As measured, TiGe (orthorhombic, Pmm2) has a density of 5.86 g/cm³. When TiGe (space group Cmcm) is calculated with r2SCAN meta-GGA, the mass density is 6.263 g cm⁻³, the average nearest-neighbor distance is 2.560 Å, the a-axis length is 3.620 Å, the lattice parameter b is 9.565 Å, the lattice constant c is 3.691 Å and the average Ti-site bond length (7 nearest neighbors) is 2.681 Å. We ran r2SCAN meta-GGA on rhombohedral ScIn3Se6 (scandium indium selenide) (space group R3) and found that its mass density is 5.624 g cm⁻³, its average nearest-neighbor distance is 2.691 Å, its a-axis length is 6.896 Å, its lattice constant c is 18.57 Å and its average Se-site bond length (4 nearest neighbors) is 2.757 Å. In the lab, ZnO (zincite, P63mc) shows a density of 5.675 g/cm³ (298 K, theoretical, from X-ray diffraction). We ran r2SCAN meta-GGA on trigonal zinc(II) oxide (space group P3m1) and found that its mass density is 5.725 g cm⁻³, its average nearest-neighbor distance is 1.971 Å, its a-axis length is 3.226 Å, its lattice constant c is 20.95 Å and its average O-site bond length (4 nearest neighbors) is 1.972 Å. We ran GGA-PBEsol on trigonal LiLaTe2 (lithium lanthanum telluride) (space group P3m1) and found that its mass density is 4.977 g cm⁻³, its average nearest-neighbor distance is 2.857 Å, its a-axis length is 4.554 Å, its lattice constant c is 7.449 Å and its average La-site bond length (6 nearest neighbors) is 3.194 Å. We ran r2SCAN meta-GGA on tetragonal Ti-Ta-Ag-Al compound Ti4TaAg3Al2 (space group P4mm) and found that its mass density is 7.524 g cm⁻³, its average nearest-neighbor distance is 2.812 Å, its a-axis length is 2.829 Å, its lattice constant c is 20.69 Å and its average distance from the Ag site to its first coordination shell is 2.923 Å. We ran r2SCAN meta-GGA on monoclinic Hg6SSe2Te3 (space group Pm) and found that its mass density is 7.743 g cm⁻³, its average nearest-neighbor distance is 2.681 Å, its a-axis length is 7.740 Å, its lattice parameter b is 4.489 Å, its lattice constant c is 10.96 Å and its conventional unit-cell parameter β is 90.39 deg. When BaMoO4 (I41/a) is measured, the density is 4.975 g/cm³ (298 K) and a = 5.581, c = 12.819 Å (tetragonal, ball-milled 30 min at 850 rpm, 27 nm crystallites, powder XRD). We ran r2SCAN meta-GGA on scheelite-type barium molybdate and found that its mass density is 4.913 g cm⁻³, its average nearest-neighbor distance is 1.937 Å, its a-axis length is 5.619 Å, its lattice constant c is 12.73 Å and its Ba–neighbour distance averaged over the 8 closest atoms is 2.766 Å. When monoclinic Zr6InGa2N3 (zirconium indium gallium nitride) (space group C2/m) is calculated with r2SCAN meta-GGA, the mass density is 7.045 g cm⁻³, the average nearest-neighbor distance is 2.439 Å, the a-axis length is 5.661 Å, the lattice parameter b is 9.795 Å, the lattice constant c is 7.414 Å and the conventional unit-cell parameter β is 104.7 deg.